Computed values

We ran HSE06 hybrid DFT on a neutral selenium monovacancy in Ba₂Ag₂SeTeF₂ (P4mm, No. 99) (cell size N_atoms = 32) and found that its computed widest gap near the Fermi level is 1.843 eV and its computed gap between filled and empty levels is 1.843 eV.
When an YNi₂Cu₄(1 0 1) slab (I4/mmm, No. 139) (t_film = 7.6 Å) is calculated with r2SCAN meta-GGA, the work function is 4.62 eV.
We ran DFT (PBEsol) on Ni₆Zn₂Ge (P-62m, No. 189) and found that its volume is 11.3 Å³ per atom.
When an Ir₂Sn₃(1 0 0) slab (C2/c, No. 15) (t_film = 9.9 Å) is calculated with PET-MAD-S 1.6 (machine-learned potential), the surface energy is 1.20 J/m².
We ran r2SCAN meta-GGA on MgTi₂Pt₂CuZn₂ (P-4m2, No. 115) and found that its density of states within about 0.4 eV of the Fermi level is 0.508 states/eV per atom.
When ordered HfS₀.₄Se₁.₂Te₀.₄ (P3m1, No. 156) is calculated with HSE06+D3(BJ) (remark: doubtful: the average over energy may be far from the value at the Fermi level itself, and can even change the other way), the density of states within about 0.4 eV of the Fermi level is 0.128 states/eV per atom.
We ran HSE06 hybrid DFT on ordered Cs₀.₅Rb₁.₅Te₀.₅S₀.₅Se₂ (Cm, No. 8) and found that its volume is 37.0 Å³ per atom.
We ran r2SCAN meta-GGA on Mg₆PtGa₂ (P-62m, No. 189) and found that its lattice constant a is 7.702 Å, its lattice constant c is 3.360 Å, its density is 4.622 g/cm³, its mean distance to the nearest neighbour is 2.781 Å and its shortest distance between two atoms is 2.649 Å.